Computed values

Crystal; Space group; Functional; Result
Ti₃SiN₂; P6₃/mmc; r²SCAN; "orbital-resolved DOS at E_F for Ti 3d (eV⁻¹ per Ti atom) 0.62; orbital-resolved DOS at E_F for Si 3p (eV⁻¹ per Si atom) 0.19; orbital-resolved DOS at E_F for N 2p (eV⁻¹ per N atom) 0.087"
Hf₂PtAl₃; R-3m; r²SCAN; "orbital-resolved DOS at E_F for Hf 5d (eV⁻¹ per Hf atom) 0.69; orbital-resolved DOS at E_F for Pt 5d (eV⁻¹ per Pt atom) 0.17; orbital-resolved DOS at E_F for Al 3p (eV⁻¹ per Al atom) 0.12"
LaCo₂Zn₃; Pmma; r²SCAN; "orbital-resolved DOS at E_F for La 5d (eV⁻¹ per La atom) 0.67; orbital-resolved DOS at E_F for La 4f (eV⁻¹ per La atom) 0.077; orbital-resolved DOS at E_F for Co 3d (eV⁻¹ per Co atom) 0.63; orbital-resolved DOS at E_F for Zn 3d (eV⁻¹ per Zn atom) 0.011"
Y₃Mg₃PdGe₂; P-62m; r²SCAN; "orbital-resolved DOS at E_F for Y 4d (eV⁻¹ per Y atom) 0.45; orbital-resolved DOS at E_F for Pd 4d (eV⁻¹ per Pd atom) 0.063; orbital-resolved DOS at E_F for Ge 4s (eV⁻¹ per Ge atom) 0.003; orbital-resolved DOS at E_F for Ge 4p (eV⁻¹ per Ge atom) 0.16"
LaMoPO; P4/nmm; r²SCAN; "orbital-resolved DOS at E_F for La 5d (eV⁻¹ per La atom) 0.041; orbital-resolved DOS at E_F for La 4f (eV⁻¹ per La atom) 0.019; orbital-resolved DOS at E_F for Mo 4d (eV⁻¹ per Mo atom) 1.00; orbital-resolved DOS at E_F for P 3p (eV⁻¹ per P atom) 0.090; orbital-resolved DOS at E_F for O 2p (eV⁻¹ per O atom) 0.012"
Ti₅Zn₂In; I4/mmm; r²SCAN; "orbital-resolved DOS at E_F for Ti 3d (eV⁻¹ per Ti atom) 0.76; orbital-resolved DOS at E_F for Zn 3d (eV⁻¹ per Zn atom) 0.011; orbital-resolved DOS at E_F for In 5s (eV⁻¹ per In atom) 0.012; orbital-resolved DOS at E_F for In 5p (eV⁻¹ per In atom) 0.23"
Ca₂RuZn₃; R-3m; r²SCAN; "orbital-resolved DOS at E_F for Ca 3d (eV⁻¹ per Ca atom) 0.44; orbital-resolved DOS at E_F for Ru 4d (eV⁻¹ per Ru atom) 0.56; orbital-resolved DOS at E_F for Zn 3d (eV⁻¹ per Zn atom) 0.008"
La₂YSn₇; Cmmm; r²SCAN; "orbital-resolved DOS at E_F for La 5d (eV⁻¹ per La atom) 0.48; orbital-resolved DOS at E_F for La 4f (eV⁻¹ per La atom) 0.063; orbital-resolved DOS at E_F for Y 4d (eV⁻¹ per Y atom) 0.46; orbital-resolved DOS at E_F for Sn 5s (eV⁻¹ per Sn atom) 0.036; orbital-resolved DOS at E_F for Sn 5p (eV⁻¹ per Sn atom) 0.28"